When the recoil ejection of S from the surface of initially adsorbate-free Mo(110) slab with S added at an areal density of 1.2 nm⁻² (outermost S atom with 4 S-Mo bonds to the surface, 6.759 eV recoil along the outward surface normal, 0.84 nm² cell, 0 K, single trajectory) is calculated with r²SCAN molecular dynamics, the normal kinetic energy of the S atom at 8.59 fs is 5.55 eV, the normal kinetic energy of the S atom at 18.82 fs is 3.48 eV, the normal kinetic energy of the S atom at 32.4 fs is 1.75 eV, the normal kinetic energy of the S atom at 47.91 fs is 1.02 eV, the normal kinetic energy of the S atom at 72.15 fs is 0.55 eV and the normal kinetic energy of the S atom at 101.88 fs is 0.34 eV.